Computed values

ordered HgTe0.25Se0.75 (space group P-43m), biaxially strained by +3% in the (001) plane by Stillinger-Weber (force field) → E(ε) − E(0) 9.061 meV/atom, mean in-plane normal stress in the tension-positive convention 1.607 GPa
ordered Si0.125Ge0.875 (space group Amm2), [100], [010] shear strain component = +3.6% by Tersoff (force field) → E(ε) − E(0) 4.110 meV/atom, shear stress 1.631 GPa
ordered NiGe0.25Si0.75 (space group Pm), uniaxially strained by +1% along [100] by GFN1-xTB (tight binding) (remark: doubtful: it relaxed to a cell whose proportions differ from the given one's by over 8%) → E(ε) − E(0) 0.300 meV/atom, axial stress under uniaxial loading (tensile positive) 0.736 GPa
AlGaMgO4 (space group Imma), biaxially strained by -1.5% in the (001) plane by PET-OMAD-S (machine-learned potential) → E(ε) − E(0) 3.059 meV/atom, mean in-plane normal stress in the tension-positive convention -3.412 GPa
B1 lithium chloride, biaxially strained by +2% in the (001) plane by PET-MAD-S 1.6 (machine-learned potential) → E(ε) − E(0) 2.600 meV/atom, mean in-plane normal stress in the tension-positive convention 1.188 GPa
W3MoO12 (space group P4/mmm), -2% uniaxial strain along [100] by PET-MAD-S 1.6 (machine-learned potential) → E(ε) − E(0) 10.26 meV/atom, axial stress under uniaxial loading (tensile positive) -12.66 GPa
GaAl2Sb2As (space group Imm2), +1.5% biaxial strain in the (001) plane, other dimensions held by DFT (r2SCAN) → E(ε) − E(0) 4.975 meV/atom, mean in-plane normal stress in the tension-positive convention 1.923 GPa
HfPtSi (space group Pnma), biaxially strained by +3.6% in the (001) plane by PET-MAD-S 1.6 (machine-learned potential) → E(ε) − E(0) 35.97 meV/atom, mean in-plane normal stress in the tension-positive convention 9.502 GPa
indium monosulfide (InS), free-standing 2D crystal, ε_biax = +2.4% in plane by PBE+D3 → E(ε) − E(0) 8.417 meV/atom, average in-plane stress (tensile positive) 1.593 N/m
Fe3Mn2Ni5 (space group P2/m), biaxially strained by -1.5% in the (001) plane by MEAM (force field) (remark: doubtful: it relaxed to a cell whose proportions differ from the given one's by over 8%) → E(ε) − E(0) 4.806 meV/atom, mean in-plane normal stress in the tension-positive convention -4.505 GPa
Pb2HfNbO6 (space group P4/mmm), +0.75% biaxial strain in the (100) plane by DFT (PBEsol) → E(ε) − E(0) 1.616 meV/atom, mean in-plane normal stress in the tension-positive convention 2.798 GPa
AlBaGeH (space group P3m1), -2.25% strain along [0001], no Poisson relaxation by DFT (PBEsol) → E(ε) − E(0) 2.238 meV/atom, axial stress under uniaxial loading (tensile positive) -1.452 GPa
ordered Sr0.5Ca0.5Al2Si2 (space group P2/m), under biaxial strain of -3% in the (001) plane, other dimensions fixed by MACE-MPA-0 (machine-learned potential) → E(ε) − E(0) 19.72 meV/atom, mean in-plane normal stress in the tension-positive convention -5.167 GPa
AlNi2O6Sb (space group R3), biaxially strained by +1% in the (0001) plane by PET-OMat-S (machine-learned potential) → E(ε) − E(0) 2.510 meV/atom, mean in-plane normal stress in the tension-positive convention 3.822 GPa
L21 Co2SnTi, uniaxially strained by +2% along [110] by PET-OMat-S (machine-learned potential) → E(ε) − E(0) 4.088 meV/atom, axial stress under uniaxial loading (tensile positive) 4.666 GPa
O4TiW (space group I-4m2), biaxially strained by -0.75% in the (001) plane by PET-MAD-S 1.6 (machine-learned potential) → E(ε) − E(0) 2.506 meV/atom, mean in-plane normal stress in the tension-positive convention -4.893 GPa
HfTi4V2N7 (space group R3m), -2.25% biaxial strain in the (0001) plane by GFN1-xTB (tight binding) (remark: doubtful: it relaxed to a cell whose proportions differ from the given one's by over 8%) → E(ε) − E(0) 14.27 meV/atom, mean in-plane normal stress in the tension-positive convention -12.48 GPa
Cu6Pt (space group R-3m), biaxially strained by -3% in the (0001) plane by EAM (force field) → E(ε) − E(0) 20.74 meV/atom, mean in-plane normal stress in the tension-positive convention -10.07 GPa
CuGaSi (space group P4/nmm), -1.5% biaxial strain in the (001) plane by PET-MAD-S 1.6 (machine-learned potential) → E(ε) − E(0) 1.709 meV/atom, mean in-plane normal stress in the tension-positive convention -1.156 GPa
BrIPb (space group P3m1), under biaxial strain of +1.6% in the (0001) plane, other dimensions fixed by rev-vdW-DF2 → E(ε) − E(0) 2.153 meV/atom, mean in-plane normal stress in the tension-positive convention 0.579 GPa
ordered Ga0.5Al0.5As0.5Sb0.5 (space group P3m1), uniaxially strained by +0.8% along [0001] by DFT (PBE) → E(ε) − E(0) 0.540 meV/atom, axial stress under uniaxial loading (tensile positive) 0.880 GPa
AsPSnZn (space group Pmm2), uniaxially strained by +1% along [010] by DFT (r2SCAN) → E(ε) − E(0) 0.746 meV/atom, axial stress under uniaxial loading (tensile positive) 1.071 GPa
BeSeTeZn (space group P3m1), biaxially strained by -0.75% in the (0001) plane by PBE+D3(BJ) → E(ε) − E(0) 1.318 meV/atom, mean in-plane normal stress in the tension-positive convention -1.085 GPa
hcp Co (space group P63/mmc), +3.6% biaxial strain in the (0001) plane, other dimensions held by SevenNet-0 (machine-learned potential) → E(ε) − E(0) 24.53 meV/atom, mean in-plane normal stress in the tension-positive convention 10.67 GPa